Q: What does GGA-PBEsol give for the (0001) hexagonal Nb3Se4 surface (#176) (thickness t = 6.9 Å)?
A: The electronic density of states near the Fermi level (within about 0.2 eV) is 0.649 states/eV per atom.

Task: estimate the LDA result for a two-dimensional (2D) nanosheet of monoclinic TaW2S3Se3 (#8) (layer count 1).
Answer: electronic density of states near the Fermi level (within about 0.2 eV) 0.348 states/eV per atom

Task: estimate the HSE06 result for Cu incorporated on the Ni sublattice in tetragonal NbNi2Si2 (#139) (1 out of 10).
Answer: substitution energy 0.85 eV

Task: estimate the r2SCAN+rVV10 result for Se substituting for P in SnPS3 (P21/c) (1 in 8).
Answer: net spin magnetic moment per cell 1 μB and max. atomic spin moment m_s 0.426 μB

Task: estimate the r²SCAN result for the (110) tetragonal Pt4Sn surface (#87) (thickness t = 8.9 Å).
Answer: electronic density of states near the Fermi level (within about 0.2 eV) 0.740 states/eV per atom

Q: What does HSE06 give for Mn incorporated on the Cu sublattice (site 1 of 2) in pseudolyonsite (Cu3V2O8) (1 out of 6) (remark: not the ground state)?
A: The theoretical gap between the highest occupied and lowest unoccupied levels is 0.000 eV, the net spin magnetic moment per cell is 8 μB and the max. atomic spin moment m_s is 3.750 μB.

Q: What does TASK give for Mo incorporated on the Hf sublattice in hexagonal Hf2NiAl3 (#194) (1 out of 12)?
A: The electronic density of states near the Fermi level (within about 0.4 eV) is 0.642 states/eV per atom.

Q: What does rVV10 give for Br incorporated on the S sublattice (site 2 of 3) in monoclinic Ta2PdS6 (#12) (1 out of 18)?
A: The substitution energy is 0.27 eV.

Task: estimate the PET-OMat-S (machine-learned potential) result for PdAl2 (Fm-3m).
Answer: E_f -0.61 eV per atom

Q: What does HSE06 give for a neutral F-site vacancy (next to 1 Mn) in monoclinic LaMnF5 (#15) (periodic cell with 28 atoms) (remark: not the ground state)?
A: The theoretical largest gap near E_F is 2.222 eV, the theoretical gap between the highest occupied and lowest unoccupied levels is 1.699 eV, the net spin magnetic moment per cell is 19 μB and the max. atomic spin moment m_s is 4.429 μB.

Q: What does mBEEF give for a two-dimensional (2D) nanosheet of monoclinic AgBrCl (#8) (4 monolayers)?
A: The theoretical E_gap is 0.00 eV.

Task: estimate the GGA-PBEsol result for a neutral Ta-site vacancy (site 1 of 3) in orthorhombic Ta5Cr (#65) (periodic cell with 24 atoms).
Answer: electronic density of states near the Fermi level (within about 0.4 eV) 1.236 states/eV per atom

Task: estimate the GGA-PBEsol result for tetragonal Ti4WGe3 (#140).
Answer: electronic density of states near the Fermi level (within about 0.4 eV) 0.764 states/eV per atom, Voigt–Reuss–Hill shear modulus 84.09 GPa, Hill-averaged Young's modulus 215.9 GPa, elastic tensor component C11 329.7 GPa, elastic tensor component C12 109.7 GPa and elastic tensor component C13 76.83 GPa

Q: What does HSE06 give for Ge incorporated on the In sublattice (site 1 of 2) in triclinic Pd3InAs (#1) (1 out of 6)?
A: The electronic density of states near the Fermi level (within about 0.4 eV) is 0.295 states/eV per atom.

Task: estimate the LDA result for orthorhombic Pb5S2Se3 (#71).
Answer: theoretical E_gap 0.31 eV

Q: What does GGA-PBEsol give for tetragonal TaCo4 (#87)?
A: The electronic density of states near the Fermi level (within about 0.4 eV) is 1.340 states/eV per atom, the degree of spin polarisation around E_F is -19.51 % and the max. atomic spin moment m_s is 0.891 μB.

Q: What does r²SCAN give for Sc incorporated on the Zr sublattice (site 1 of 2) in hexagonal Zr4C2SbS (#187) (1 out of 16)?
A: The substitution energy is -0.12 eV.

Q: What does GGA-PBEsol give for tetragonal Y2NbVO8 (#119)?
A: The theoretical E_gap is 3.34 eV.

Task: estimate the r2SCAN+SOC result for orthorhombic Pd2B (#58).
Answer: E_f -0.28 eV per atom

Task: estimate the MS-B86bl result for the (10-10) hexagonal Mg2Ge surface (#189) (thickness t = 6.2 Å).
Answer: work function Φ 3.83 eV

Task: estimate the r²SCAN result for Ag incorporated on the In sublattice in tetragonal Mg5PdIn (#123) (1 out of 4).
Answer: electronic density of states near the Fermi level (within about 0.4 eV) 0.359 states/eV per atom

Task: estimate the vdW-DF-cx result for a (100) film of CaFe2SiP (about 8 Å thick).
Answer: electronic density of states near the Fermi level (within about 0.2 eV) 0.773 states/eV per atom, degree of spin polarisation around E_F -34.48 % and max. atomic spin moment m_s 1.645 μB

Task: estimate the SOGGA result for Ag substituting for Zn in Sc4Co3Zn (P4/mmm) (1 in 4) (remark: doubtful).
Answer: net spin magnetic moment per cell 2.844 μB

Q: What does GGA-PBEsol give for Br incorporated on the S sublattice (next to 1 Hf and 2 Zr) in a sheet of HfZrTaS6 (1 out of 18) (remark: doubtful: this method may have relaxed the cell to another structure than the given one)?
A: The work function Φ is 5.08 eV.

Task: estimate the HSE06 result for the (11-20) trigonal Hg2Zn2S3Te surface (#156) (thickness t = 10.1 Å).
Answer: E_vac − E_CBM 4.02 eV

Task: estimate the r2SCAN+D3(BJ) result for Ta4C2SeS3 (Pm).
Answer: average distance between S and its 3 nearest neighbours 2.480 angstrom and average distance between Se and its 3 nearest neighbours 2.602 angstrom

Q: What does GW (G0W0 from r2SCAN) give for the (11-20) trigonal MgZnS2 surface (#156) (thickness t = 3.9 Å)?
A: The theoretical E_gap is 6.12 eV.

Q: What does BEEF-vdW give for the (100) tetragonal MgCu2GeSe4 surface (#121) (thickness t = 11.4 Å)?
A: The valence band maximum below the vacuum level is 6.02 eV.

Task: estimate the r²SCAN result for the neutral As self-interstitial in hexagonal ScAs (#194) (in the scandium-rich limit, using a cell of 32 atoms).
Answer: defect formation enthalpy ΔH_f 5.41 eV

Task: estimate the r²SCAN result for a neutral Se-on-Sb antisite defect (next to 1 Se and 5 Te) in a sheet of BiSbTe2Se (relative to the pure elements, supercell of 20 atoms).
Answer: defect formation enthalpy ΔH_f 1.12 eV

Q: What does HSE06 give for Mo incorporated on the W sublattice in tetragonal Ta3W (#123) (1 out of 8)?
A: The substitution energy is -0.17 eV.

Task: estimate the Stillinger-Weber (force field) result for the (010) orthorhombic HgZnS2 surface (#26) (thickness t = 6.9 Å).
Answer: surface energy γ 0.61 J/m²